DFT results

Zr2N (I41/amd), (110) surface, 7.9 Å film | BEEF-vdW | electronic DOS in a window of about ±0.2 eV centered on the Fermi energy: 0.795 states/eV per atom
Sc$_2$PdZn$_6$ (C2/m) | DFT (PBEsol) | electronic DOS in a window of about ±0.2 eV centered on the Fermi energy: 0.523 states/eV per atom